First-principles data

| Compound | Symmetry | Theory | Result |
|---|---|---|---|
| Ru4Al13 | C2/m | r2SCAN | shortest Ru–Al bond length 2.45 angstrom; closest Al–Al contact distance 2.59 angstrom |
| Ni7Si2P5 | Pbcn | r2SCAN | shortest Ni–P bond length 2.20 angstrom; shortest Ni–Si bond length 2.26 angstrom |
| Zn5Al4 | I4/mmm | r2SCAN | shortest Zn–Al bond length 2.73 angstrom; closest Zn–Zn contact distance 2.75 angstrom |
| Te | P6_3mc | r2SCAN+rVV10 | closest Te–Te contact distance 3.04 angstrom |
| C10H16CoN2O4S4 | P2_1/c | r2SCAN+rVV10 | shortest H–O bond length 0.99 angstrom; shortest H–C bond length 1.08 angstrom; shortest N–O bond length 1.34 angstrom; closest C–C contact distance 1.35 angstrom; shortest N–C bond length 1.35 angstrom; shortest C–S bond length 1.69 angstrom |
| YSc4In15 | P4/mmm | r2SCAN | closest In–In contact distance 3.16 angstrom; shortest Sc–In bond length 3.17 angstrom; shortest Y–In bond length 3.20 angstrom |
| C12H16FNO5 | P2_1 | r2SCAN+rVV10 | shortest H–O bond length 0.97 angstrom; shortest H–N bond length 1.02 angstrom; shortest C–H bond length 1.08 angstrom; shortest C–F bond length 1.36 angstrom; shortest C–N bond length 1.38 angstrom; shortest C–O bond length 1.42 angstrom |
| LaPmPdSe3 | P2_1/m | r2SCAN+rVV10 | shortest Pd–Se bond length 2.56 angstrom; shortest Pm–Se bond length 2.83 angstrom; shortest La–Se bond length 2.99 angstrom |